Computed values

* barium hafnium zirconium oxide Ba$_{2}$HfZrO$_{6}$ (P4/mmm), V$_\text{Hf}$ (q = 0) defect, calculated in a cell of 40 atoms: WC (remark: doubtful: the moment doesn't fit the electron count, so bands are partly filled on this k-mesh) M$_{tot}$ per cell 3.773 Bohr magnetons, maximum site-projected spin moment 0.454 Bohr magnetons